Simulation summary

1. unpassivated Si(100) reconstructed into asymmetric dimers with p(2×2) periodicity, band of the skeletal bend at CH2 bonded to C and N (one mode per cell) at the reacting site after the step Hf(NEtMe)4 → Hf(NEtMe)3* + NEtMe*, computational cell 1.2 nm² in area: r2SCAN+rVV10 (remark: not checked against measurements; this method's intensities are noisy on Si and Ge, and weak ones by twofold or more; the product may have lower forms) infrared intensity (per cell, field normal to the surface) 0.4 km/mol